Simulation summary

Task: estimate the r²SCAN result for In2AlP2As (Cm, #8) (on the lattice of In2GaP2As).
Answer: mean electron effective mass 0.11 electron masses

Task: estimate the PBEsol result for Na2ScSbS4 (P2/m, #10).
Answer: mean electron effective mass 0.83 electron masses

Task: estimate the rVV10 result for C18H14N2O2Se2 (P2_1/c, #14).
Answer: mean electron effective mass 6.54 electron masses

Task: estimate the HSE06+D3(BJ) result for C4H9Cl2F3O3PSeSb (P2_1/c, #14).
Answer: mean electron effective mass 2.33 electron masses

Task: estimate the MS1 result for Pb2Hg2SeTe3 (P-4m2, #115) (remark: doubtful).
Answer: mean electron effective mass 0.96 electron masses

Task: estimate the TPSS result for Zr4PdPtNi2Si4 (Pm, #6).
Answer: mean electron effective mass 0.83 electron masses

Q: What does r²SCAN+D3(BJ) give for In7GaSe4S4 (P3m1) (+1.5% uniaxial strain along [0001])?
A: The mean electron effective mass is 0.20 electron masses.

Task: estimate the HSE06 result for Ag2Al2S3Te (C2, #5) (+1.6% uniaxial strain along [001], other dimensions held).
Answer: mean electron effective mass 0.22 electron masses

Q: What does r²SCAN give for Tl2Al3P3S3 (Pmm2)?
A: The mean electron effective mass is 0.24 electron masses.

Q: What does r²SCAN give for Cd2GeSiN4 (I-42m, #121)?
A: The mean electron effective mass is 0.17 electron masses.

Q: What does r²SCAN+rVV10 give for Pb5GeO8 (P-1, #2) (-2% biaxial strain in the (001) plane) (remark: doubtful)?
A: The mean electron effective mass is 1.05 electron masses.

Task: estimate the r²SCAN result for LiPbCoH6 (P3m1, #156).
Answer: mean electron effective mass 1.11 electron masses

Task: estimate the WC result for MgTiBr6 (R-3, #148) (remark: doubtful).
Answer: mean electron effective mass 1.99 electron masses

Q: What does BEEF-vdW give for BiSb5Te9 (P3m1, #156) (remark: doubtful: the gap is so narrow that the bands may be inverted)?
A: The mean electron effective mass is 0.11 electron masses.

Task: estimate the HSE06 result for NaSbSeTe (R3m, #160).
Answer: mean electron effective mass 0.17 electron masses

Q: What does PBEsol give for Ba2PbZr3O9 (C2, #5)?
A: The mean electron effective mass is 0.63 electron masses.